* AlN, N_i-Sc_Al complex, charge -1, atom: N with 1 N at 1.49 Å, 2 Al at 1.76 to 1.88 Å and 1 Sc at 2.05 Å, part of the defect: r²SCAN ΔSCF (remark: such values missed their lab check) N 1s core-level shift relative to the perfect crystal -0.80 eV, N 1s initial-state CLS vs. defect-free bulk -0.72 eV, screening contribution to the N 1s binding-energy shift with respect to the pristine crystal -0.08 eV
* amorphous LaAlO3, one H2 molecule, at one cell's bottleneck, in a ring of 2 Al, 2 La and 4 O atoms, centred 1.13 Å from the nearest atom of the undisturbed glass, closest contact H to O 1.87 Å: r²SCAN on r²SCAN+rVV10 geometries (remark: not checked against measurements; a learned potential made the glass; bonds of the glass change; for the intact gas, which may also react with the glass) bottleneck energy of the easiest permeation path through the glass, relative to the permeant in vacuum 1.40 eV
* beta-Si3N4 in P63/m, C on Si's site next to Ti on Si's site, net spin 0 μB at charge -2 and 1 μB at charge -3, in a metastable form at charge -2: DD-r²SCAN (remark: it has rearranged away from the named sites; such values missed their lab check) vertical transition energy for radiative electron capture, initial charge state -2 1.33 eV, E_opt (vertical), electron photoionization to the conduction band from charge -3 2.83 eV, vertical PL energy, valence band hole captured by the defect at q = -3 4.12 eV, vertical photoionisation energy for hole release from charge state -2 5.62 eV
* GaN, Mg_Ga-Be_Ga complex, charge -1, spin 1/2, about C1 symmetry, nucleus: Ga with 4 N at 1.94 to 1.96 Å, 3.44 Å from the atom with the most spin: HSE06 (remark: the sign means little, as η is near 1) CQ(⁶⁹Ga) -6.11 MHz, asymmetry parameter η 0.92
* α-cristobalite SiO2(101) surface with 4.9 single silanol groups per nm², N atom (in C4H12NO3Si; bonded to 2 C and Si) of the adsorbed product of the step O-SiH2(NEt2)* + O3 → O-SiH2(NEtCHMe-OOOH)* (earlier: SiH2(NEt2)2 binds at O-H and loses NEt2 as HNEt2), coverage = 0.61/nm2: HSE06 ΔSCF on r²SCAN+rVV10 geometries (remark: not checked against measurements; the product may have lower forms) N 1s core-level BE shift referenced to N bonded to 2 C and Si in the isolated BDEAS precursor 0.88 eV
* low-density a-InGaZnO4 model with ρ = 5.24 g·cm⁻³, O atom (bonded to 1 In and 2 Zn; to 2 In and 1 Zn without the defect; 2.63 Å from the defect) at an O vacancy with one H 2.3 Å away (charge +1; as H on metal; the missing O was bonded to 1 In, 1 Ga and 1 Zn; the metals nearest to the vacant site are In at 2.1 Å, Zn at 2.4 Å, Ga at 3.3 Å, In at 3.5 Å and Zn at 3.7 Å): LAK on r²SCAN geometries (remark: such values missed their lab check; a learned potential made the glass; includes a lasting rearrangement of the glass; the sign means little, as η is near 1) ¹⁷O quadrupolar coupling constant C_Q -3.96 MHz
* N2H4(ads) → NH2NH(ads) + H(ads) on Ru(0001) with 2.9 nm⁻² of preadsorbed trimethylenemethane, 1.02 nm² cell, tmm: trimethylenemethane: harmonic transition-state theory on rev-vdW-DF2 (remark: this method missed its lab check on clean surfaces' barriers; any barrier to entering the layer is left out) decadic logarithm of the reactive sticking coefficient at 300 °C in the absence of blocking by the layer -3.3
* bulk solid phase of MgO in Fm-3m, etch reaction MgO(s) + 2 HCl(g) + CH3CN(g) → MgCl2(CH3CN)(g) + H2O(g): rev-vdW-DF2//r²SCAN+rVV10 (remark: only r2SCAN+rVV10 has a lab check's verdict) energy of the overall reaction per atom removed 0.27 eV
* one H atom on free-standing monolayer 1H-WSe2 with one Se vacancy in the upper face: rev-vdW-DF2 on r²SCAN+rVV10 geometries (remark: barely checked against measurements) adsorption energy at the most favorable site (isolated-atom reference, positive if exothermic) 2.58 eV, ΔE relative to ½ H2, deepest site -0.16 eV
* hydroxylated wurtzite ZnO(0001) surface with a bridging OH density of 5.6 nm⁻², reaction O-In(NMe2)2* + H2O → O-In(NMe2)(OH)* + HNMe2 (co-reactant's ligand exchange; following O-H* + In(NMe2)3 → O-In(NMe2)2* + HNMe2; the grafted In is bonded to one O and one OH of the surface), 1.08 nm² surface cell: rev-vdW-DF2//r²SCAN+rVV10 (remark: r2SCAN+rVV10 missed its lab check on barriers; a barrierless path may exist; the polar slab has an unscreened field; the reference surface relaxed to a lower form) activation energy from an intermediate 0.16 eV, transition-state energy relative to the separated reactants -1.00 eV, reverse reaction barrier measured from an intermediate 0.26 eV, overall kinetic barrier for reaction and desorption (largest cumulative climb between any state and a later one) 1.40 eV
* fully OH-capped 4H-SiC(0001) surface, one OH per topmost Si, ordered monolayer of the aminosilane C15H35NOSi (O-H* + R-SiMe2(NMe2) → O-SiMe2R* + HNMe2, R = 11-hydroxyundecyl): r²SCAN+rVV10 on rev-vdW-DF2 geometries (remark: not checked against measurements; on the hexagonally stacked one of this polytype's two terraces; a small difference, which magnifies errors; at one density or more, the reference surface relaxed to a lower form) ΔE_rxn per additional molecule for a coverage change from 2.04 to 2.44 nm⁻² (exothermic if negative) -0.9 eV
* Si, Si_i-Bi_Si complex, M_tot = 0 μ_B at q = +1, M_tot = 1 μ_B at q = 0, metastable state at q = +1: HISS (remark: it has rearranged away from the named sites; such barriers missed their lab check, and real ones can be far lower) Marcus barrier for hole capture in charge state 0 1.00 eV
* HfSi2 in Cmcm, no. 63, V_Si-N_i complex, vacancy on the 4c Si site whose nearest neighbor is Si at 2.58 Å, in a hole beside the vacant site: r2SCAN (remark: not checked against measurements) formation energy relative to that of off-center N on Si's site, at the 4c Si site whose nearest neighbor is Si at 2.58 Å -0.09 eV, defect formation energy relative to the lowest-energy N site at the Hf-rich limit where a native defect becomes spontaneous 1.20 eV, defect formation energy relative to the lowest-energy N site at the Si-rich limit where a native defect becomes spontaneous 2.62 eV, formation energy relative to the most stable N site, at the midpoint of the chemical potential range 1.24 eV
* amorphous 3:1:2 indium-gallium-zinc oxide, O atom (bonded to 2 In and 2 Zn; 2.61 Å from the defect) (the higher in coupling of 2 such) at interstitial H (charge -1; as H on metal; nearest metals In at 1.9 Å, In at 2.0 Å, Zn at 2.3 Å, Zn at 2.8 Å and In at 3.2 Å): HSE06 on r²SCAN geometries (remark: such values missed their lab check; a learned potential made the glass; usually not the lowest form at this charge) ¹⁷O quadrupolar coupling constant C_Q 2.91 MHz
* pristine In0.5Ga0.5As (110) facet, O atom (bonded to C) of intact adsorbed CO, coverage = 0.69/nm2: PBEsol ΔSCF on r²SCAN+rVV10 geometries (remark: its lab check passed, but had no case like this; the alloy is an ordered stand-in; less sure, as electrons probably drifted into a level that the hole pulls down) O 1s core ionization energy (relative to the vacuum level of the surface with no adsorbate, calibrated using one experimental peak) 538.94 eV
* otherwise clean GaN(10-10), with one Mg atom in the nearest like top site that isn't bonded to the site, reaction NH3(g) + CH3* → NH2* + CH4(g) (exchange with a surface group; the molecule's H atom bonds to the surface group's C atom, and the rest of the molecule stays on the surface) at a surface Ga atom, a neighbouring N bears H, 1.32 nm² cell: HSE06-D3(BJ)//r²SCAN+rVV10 (remark: not checked against measurements) ΔE‡ (from the adsorbed state) 1.63 eV, transition-state energy relative to the separated reactants 0.02 eV, reverse activation barrier measured from the adsorbed final state 0.90 eV